formula, symmetry, system, method, result
OSc₃Zr, Cm, -, r²SCAN+rVV10, rigidity modulus 50 GPa; elastic modulus 126 GPa
Ni₄SiY, Cmmm, "(001) facet, slab: large", "BEEF-vdW, on RPBE's structures", "ΔE_ads of C* (DFT, BEEF-vdW) 1.92 eV; ΔE_ads of O* (DFT, BEEF-vdW) -1.15 eV; E_ads(C) − E_ads(O) (BEEF-vdW) 3.07 eV"